Computed values

| Crystal | Symmetry | Theory | Result |
|---|---|---|---|
| Mg$_{3}$NiO$_{4}$ | R$\bar{3}$m, No. 166 | r²SCAN+U+rVV10 | formation energy -2.60 eV/atom |
| Na$_{4}$Li$_{2}$GeSbS$_{2}$ | P4$_{2}$/mcm, No. 132 | r2SCAN | width of the clear window above the lowest plasmon 0.00 eV; width of the hyperbolic range of photon energy 0.89 eV; chroma C* 7; lightness L* 74; redness a* -1; yellowness b* 7 |
| Cu$_{9}$Zn$_{7}$Ga$_{2}$(10$\bar{1}$0) | P$\bar{3}$1m, No. 162 | r2SCAN | work function 4.72 eV |
| ZnNb4Se8 | F-43m | r²SCAN+rVV10 | volume 21.8 Å³/atom |